Simulation summary

Task: estimate the r2SCAN+rVV10 result for the etch step *Ga + *OH + HBr(g) → *Ga-Br + H2O(g) (HBr turning OH into H2O, with its Br going to Ga) on amorphous InGaZnO4 with 6.9 OH per nm² (1.16 nm² cell) (remark: one patch of a glass that a learned potential made; the surface is metastable, as it has a lower form).
Answer: length of the newly formed Ga-Br bond in the product 2.29 Å